Computed values

Ta-W-Mo compound TaW5Mo2 (I4/mmm, tetragonal), neutral Mo vacancy (V(Mo)), 32-atom cell, from the pure elements / r²SCAN / formation energy: 4.37 eV
Sc-In-Ga compound Sc6InGa (P4/mmm, tetragonal), neutral Sc vacancy (V(Sc)) (next to 4 In and 8 Sc), 32-atom cell / r²SCAN / average outward relaxation of the first-neighbor shell around the defect: -0.049 angstrom / largest displacement of a host atom: 0.101 angstrom
MgPt5P (P4/mmm), As substituting for P, 1 in 4 / rVV10 / near-Fermi-level density of states (DOS, window half-width ≈ 0.4 eV): 0.423 states/eV per atom
Fe-Rh compound FeRh4 (I4/mmm, tetragonal), (001) facet, 9.2 Å film / MACE-MPA-0 (machine-learned potential) (remark: not the ground state) / surface energy: 2.78 J m⁻²
zirconium titanium niobium nitride (ZrTi4NbN6) (P2/m, monoclinic), neutral Ti vacancy (V(Ti)) (site 2 of 2), 24-atom cell / rSCAN / near-Fermi-level density of states (DOS, window half-width ≈ 0.4 eV): 0.349 states/eV per atom
Y-Cu-Zn compound YCuZn (P-62m, hexagonal) / PET-MAD-S 1.6 (machine-learned potential) / lowest zone-centre optic mode frequency (negative when imaginary): 94.12 cm^-1
iridium tin selenide (IrSnSe4) (C2/m, monoclinic) / r2SCAN+D3(BJ)-ATM / computed bandgap energy: 0.00 eV
titanium vanadium oxide (Ti2VO4) (Fdd2, orthorhombic) / GGA-PBEsol / ΔE_f: -2.66 eV per atom
Ru-Rh-Co compound RuRhCo (P3m1, trigonal), neutral Ru antisite on the Co site (Ru(Co)), 27-atom cell / r²SCAN (remark: doubtful) / net magnetic moment of the simulation cell (spin only): 16.53 μ_B
La2InGe (Amm2), (010) surface, 4.6 Å film / HSE (remark: doubtful) / near-Fermi-level density of states (DOS, window half-width ≈ 0.2 eV): 0.854 states/eV per atom
KRbCl4F2 (P4/mmm, tetragonal) / GGA-PBEsol (remark: doubtful) / hole conductivity effective mass (directional harmonic mean): 2.188 mₑ
Pt-Ni-Al compound PtNi3Al6 (P3m1, trigonal), (11-20) facet, 6.1 Å film / PBEsol+DMFT / maximum long-time d-shell magnetic moment in the paramagnetic phase: 0.050 μ_B / largest instantaneous d-electron local moment: 0.954 μ_B / quasiparticle mass enhancement factor m*/m_b: 1.077